First-principles data

Calculations on a surface Ru atom (bonded to 9 Ru, and to N of the adsorbate; 0.1 Å above the adsorbate-free surface's top heavy atom) beside intact adsorbed BuNH2 on clean (0001) surface of ruthenium (adsorption density 0.99 nm⁻²) with r²SCAN+rVV10 yield a shortest bond length Ru-Ru of 2.62 Å, a longest bond length Ru-Ru of 2.73 Å and a bond length Ru-N (to the adsorbate) of 2.21 Å.